| compound | system | functional | remark | average polar shift of Mg in the a direction [Å] | site-averaged Mg polar displacement δb [Å] | average c-axis polar displacement of magnesium atoms [Å] | formal-charge ionic polarization [μC/cm²] |
|---|---|---|---|---|---|---|---|
| MgO:Be (rock salt, 4 Be_Mg in 16 f.u.) | one quasi-random cell, (001) film at 0% biaxial strain, space group P1, pseudocubic axes a ≤ b | r²SCAN+rVV10 | not checked against measurements; includes local shifts around the defects | 0.045 | 0.050 | 0.073 | 51.8 |
| MgO:Be (rock salt, 1 Be_Mg in 16 f.u.) | (111) film clamped to the lattice of TiN, space group Cm, pseudocubic axes a ≤ b ≤ c | r²SCAN+rVV10 | not checked against measurements; includes local shifts around the defects | 0.018 | 0.019 | 0.019 | 12.2 |
| MgO:Be (rock salt, 2 Be_Mg in 16 f.u.) | one quasi-random cell, (111) film at +2% biaxial strain, space group P1, pseudocubic axes a ≤ b ≤ c | LDA | not checked against measurements; includes local shifts around the defects | 0.027 | 0.028 | 0.014 | 20.4 |
| superlattice of alternating (110) layers of rock-salt MgO and BeO | 2 and 2 cation planes in turn, stress-free, space group P1, pseudocubic axes a ≤ b | r²SCAN+rVV10 | not checked against measurements; the rock-salt cell is probably only metastable | 0.003 | 0.003 | 0.116 | 91.1 |